DFT results

crystal & symmetry & functional & average Li-site bond length (12 nearest neighbors) [Å] \\
\hline
Li$_7$Al$_3$ intermetallic & C2/m & DFT-r2SCAN & 2.878 \\